[ωB97X-D3(BJ)] product complex of the gas-phase ligand exchange Hf(N(CH3)2)3Cp + AlCl3 → Hf(N(CH3)2)2CpCl + Al(N(CH3)2)Cl2, singlet spin state: Al–N distance (bond formed in the reaction) = 1.89 Å, aluminum-nitrogen bond order from Mayer analysis for the bond that the reaction forms = 0.74